Calculated properties

β-Ga2O3 (C2/m), C on O's site next to Zn on Ga's site, charge 0, spin 1/2, on the Ga site with 4 O at a mean 1.84 Å and the O site with 3 Ga at a mean 1.87 Å, about C1 symmetry, nucleus: Ga with 4 O at 1.80 to 2.00 Å, 2.8 Å from the atom with the most spin by hybrid DFT (HSE06) (remark: the isotropic part lacks core polarization) -> gallium-69 contact hyperfine constant 79.8 MHz, ⁶⁹Ga anisotropic hyperfine parameter b (A∥ = a + 2b) 6.04 MHz
zinc-blende GaP (F-43m), Si on P's site, charge 0, spin 1/2, about Cs symmetry, nucleus: Ga with 3 P at 2.34 to 2.36 Å and 1 Si at 2.45 Å, 2.45 Å from the atom with the most spin by hybrid DFT (HSE06) (remark: probably depends on the cell's size; sensitive to the k-mesh; the isotropic part lacks core polarization) -> gallium-69 contact hyperfine constant 23.9 MHz, ⁶⁹Ga anisotropic hyperfine parameter b (A∥ = a + 2b) 40.4 MHz
wurtzite GaN (P6_3mc), nearest-neighbor V_N–Sc_Ga pair, charge -1, spin 1, about Cs symmetry, nucleus: Ga with 4 N at 1.94 to 1.95 Å, 5.08 Å from the atom with the most spin by hybrid DFT (HSE06) (remark: the ground state is unsure; the isotropic part lacks core polarization) -> gallium-69 contact hyperfine constant 38.7 MHz, ⁶⁹Ga anisotropic hyperfine parameter b (A∥ = a + 2b) 2.45 MHz
zinc-blende GaAs (F-43m), Si on As's site next to a vacancy of As, charge -1, spin 1/2, about C1 symmetry, nucleus: Ga with 4 As at 2.45 to 2.46 Å, 4.13 Å from the atom with the most spin by PBEsol on HSE06 geometries (remark: this charge is never the stable one; the isotropic part lacks core polarization) -> gallium-69 contact hyperfine constant 159 MHz, ⁶⁹Ga anisotropic hyperfine parameter b (A∥ = a + 2b) 5.21 MHz